transition-state theory on r²SCAN+rVV10 run on glassy GeS2, reaction Ge-S + H2O → Ge-OH + H-S of one molecule with one Ge-S bond, scission of a representative 2.23 Å bond, with 4 S around the attacked germanium and 2 Ge subtending 109° at the leaving sulfur (remark: not checked against measurements; a learned potential made the glass; other bonds change too; rough, as the saddle's unstable mode wasn't resolved; no tunnelling or back reaction) finished: log10 of the rate per bond in s⁻¹ (in equilibrium with the gas at 1 bar, 400 °C) = -1.3, log10 of the rate per bond in s⁻¹ (in equilibrium with the gas at 1 bar, 900 °C) = 1.3
transition-state theory on r²SCAN+rVV10 run on glassy MgSiO3, reaction Mg-O + H2O → Mg-OH + H-O of one molecule with one Mg-O bond, at one 3.04 Å bond picked as typical, with the attacked Mg bonded to 5 O, and the leaving O to 2 Si at angles of 77° and 149° to the bond (remark: not checked against measurements; a learned potential made the glass; other bonds change too; may be several orders of magnitude too high; the search is unsure in glasses with a metal; the attacked bond doesn't fully break; counted from a lower form of the glass; no tunnelling or back reaction) finished: log10 of the rate per bond in s⁻¹ (in equilibrium with the gas at 1 bar, 25 °C) = -17.3
transition-state theory on r²SCAN+rVV10 run on glassy HfAl2O5, reaction Al-O + NH3 → Al-NH2 + H-O of one molecule with one Al-O bond, attack at the Al of one AlO5 unit, 1.85 Å bond taken as typical, leaving O shared by 3 Al at 100° and 131° to this bond (remark: not checked against measurements; a learned potential made the glass; other bonds change too; the search is unsure in glasses with a metal; rough, as the saddle's unstable mode wasn't resolved; no tunnelling or back reaction) finished: log10 of the rate per bond in s⁻¹ (in equilibrium with the gas at 1 bar, 400 °C) = -15.7, log10 of the rate per bond in s⁻¹ (in equilibrium with the gas at 1 bar, 900 °C) = -7.0
transition-state theory on r²SCAN+rVV10 run on PSG with a 1:8 P:Si atomic ratio (modeled as Si32P4O74), reaction P-O + H2O → P-OH + H-O of one molecule with one P-O bond, one representative 1.54 Å P–O bond in a 157° P–O–Si linkage, with 4 O ligands on the attacked P and 1 P and 1 Si on the leaving O (remark: not checked against measurements; the glass is a bond-switching model; other bonds change too; the highest of 2 saddles; the H passes by way of another atom; a higher saddle may lie on the way; no tunnelling or back reaction) finished: log10 of the rate per bond in s⁻¹ (in equilibrium with the gas at 1 bar, 400 °C) = -4.9, log10 of the rate per bond in s⁻¹ (in equilibrium with the gas at 1 bar, 900 °C) = -0.7
transition-state theory on r²SCAN+rVV10 run on glassy ZrSiO4, reaction Zr-O + H2O → Zr-OH + H-O of one molecule with one Zr-O bond, attack at the Zr of one ZrO7 unit, 2.12 Å bond taken as typical, leaving O shared by 3 Zr at 109° and 132° to this bond (remark: not checked against measurements; a learned potential made the glass; other bonds change too; may be several orders of magnitude too high; the search is unsure in glasses with a metal; rough, as the saddle's unstable mode wasn't resolved; the attacked bond doesn't fully break; includes a lasting rearrangement of the glass; no tunnelling or back reaction) finished: log10 of the rate per bond in s⁻¹ (in equilibrium with the gas at 1 bar, 25 °C) = -26.2
transition-state theory on r²SCAN+rVV10 run on amorphous Al2O3, reaction Al-O + CH3OH → Al-OCH3 + H-O of one molecule with one Al-O bond, at one 1.73 Å bond picked for a low transition state, with the attacked Al bonded to 4 O, and the leaving O to 3 Al at angles of 127° and 134° to the bond (remark: not checked against measurements; a learned potential made the glass; other bonds change too; may be several orders of magnitude too high; the search is unsure in glasses with a metal; the attacked bond doesn't fully break; includes a lasting rearrangement of the glass; no tunnelling or back reaction) finished: log10 of the rate per bond in s⁻¹ (in equilibrium with the gas at 1 bar, 25 °C) = -17.1
transition-state theory on r²SCAN+rVV10 run on hydrogenated amorphous silicon, with 10% H (modelled as H12Si108), reaction Si-H + H2 → Si-H + H2 of one molecule with one Si-H bond, at one 1.5 Å bond picked for a low product, with the attacked Si bonded to 1 H and 3 Si, and the leaving H to 1 Si (remark: not checked against measurements; a learned potential made the glass; other bonds change too; some cells of the glass have a lower form; counted from a lower form of the glass; no tunnelling or back reaction) finished: log10 of the rate per bond in s⁻¹ (in equilibrium with the gas at 1 bar, 400 °C) = -11.1, log10 of the rate per bond in s⁻¹ (in equilibrium with the gas at 1 bar, 900 °C) = -3.3
transition-state theory on r²SCAN+rVV10 run on glassy HfO2, reaction Hf-O + H2 → Hf-H + H-O of one molecule with one Hf-O bond, attack at the Hf of one HfO8 unit, 2.2 Å bond taken as typical, leaving O shared by 3 Hf at 103° and 144° to this bond (remark: not checked against measurements; a learned potential made the glass; other bonds change too; may be several orders of magnitude too high; the search is unsure in glasses with a metal; rough, as the saddle's unstable mode wasn't resolved; the attacked bond doesn't fully break; a higher saddle may lie on the way; no tunnelling or back reaction) finished: log10 of the rate per bond in s⁻¹ (in equilibrium with the gas at 1 bar, 25 °C) = -40.3